Within DFT (r2SCAN), an O atom (bonded to 2 Ga and 1 Zn; 3.89 Å from the defect) at interstitial H (charge -1; as H on metal; nearest metals Ga at 1.6 Å, Zn at 2.4 Å, Ga at 3.0 Å, Ga at 3.2 Å and Zn at 3.3 Å) in amorphous Ga-Zn mixed oxide with a molar Ga-to-Zn ratio of 1:1 (remark: not checked against measurements; a learned potential made the glass; usually not the lowest form at this charge; without the cell's charged background, about 0.2 eV higher per unit of positive charge; with the core hole its sign may differ) is found to have an initial-state O 1s binding-energy shift (relative to its element's mean in the defect-free film) of 0.38 eV and an initial-state O 1s binding-energy shift (relative to the same atom without the defect) of -0.04 eV.